HfO2/SiO2 on Si0.75Ge0.25(001) strained to Si, Si dangling bond (backed by two Ge and one Si) with added F (charge 0; at the Si0.75Ge0.25/SiO2 interface at the channel's lower face; nearest its centre are F at 0.8 Å, Si at 0.8 Å and Ge at 2.7 Å) in a stack
functional: PBEsol on HSE06 geometries
remark: atoms' shifts narrowly missed their lab check; one small model of the interface; the alloy is an ordered stand-in
defect-induced initial-state Si 2p CLS of a single atom at 0.8 Å from the centre of the defect: 0.86 eV
defect-induced Ge 2p BE shift without final-state effects (mean of 2 atoms 2.7 Å from the defect center): 0.01 eV
defect-induced initial-state Si 2p CLS of a single atom at 2.9 Å from the centre of the defect: 0.02 eV
defect-induced O 1s BE shift without final-state effects (mean of 2 atoms 3.2 Å from the defect center): -0.15 eV
defect-induced initial-state Si 2p CLS of a single atom at 3.3 Å from the centre of the defect: -0.01 eV
defect-induced O 1s BE shift without final-state effects (mean of 2 atoms 3.3 Å from the defect center): -0.01 eV

SiO2 on Si(001), Si dangling bond (backed by three Si, a model of the Pb1 centre) with Sb in place of the Si (charge 0; 0.3 Å into the Si from the interface; nearest its centre are Sb at 0.0 Å, Si at 2.6 Å and Si at 2.6 Å) in a stack
functional: PBEsol on HSE06 geometries
remark: atoms' shifts narrowly missed their lab check; one small model of the interface
defect-induced initial-state Si 2p CLS of a single atom at 3.7 Å from the centre of the defect: 0.02 eV
defect-induced initial-state Si 2p CLS of a single atom at 3.9 Å from the centre of the defect: -0.03 eV
defect-induced Si 2p BE shift without final-state effects (mean of 3 atoms 4.0 Å from the defect center): 0.00 eV
defect-induced O 1s BE shift without final-state effects (mean of 2 atoms 4.0 Å from the defect center): -0.01 eV

Si4O5N2 on Si(001), O vacancy with added H (charge 0; spin moment 1 μB; 0.3 Å into the amorphous Si4O5N2 from the interface; nearest its centre are H at 0.3 Å, Si at 1.5 Å and Si at 2.1 Å) in a stack
functional: PBEsol on HSE06 geometries
remark: atoms' shifts narrowly missed their lab check; one small model of the interface
defect-induced initial-state Si 2p CLS of a single atom at 1.5 Å from the centre of the defect: -0.33 eV
defect-induced initial-state Si 2p CLS of a single atom at 2.1 Å from the centre of the defect: -0.59 eV
defect-induced O 1s BE shift without final-state effects (mean of 2 atoms 2.5 Å from the defect center): 0.13 eV
defect-induced initial-state N 1s CLS of a single atom at 2.8 Å from the centre of the defect: -0.10 eV
defect-induced initial-state N 1s CLS of a single atom at 3.0 Å from the centre of the defect: 0.10 eV
defect-induced initial-state Si 2p CLS of a single atom at 3.1 Å from the centre of the defect: 0.17 eV